| Formula | Space group | Theory | Heat of formation [eV/atom] |
|---|---|---|---|
| Ba3BiN | P63/mmc | DFT-PBE | -0.83 |
| Hf2GeO2 | P-3m1, No. 164 | DFT (r2SCAN) | -2.31 |
| Y2Co2I | P63/mmc, No. 194 | DFT (r2SCAN) | -0.59 |
| Cs2NiSe6 | C2/m, No. 12 | r²SCAN+rVV10 | -0.54 |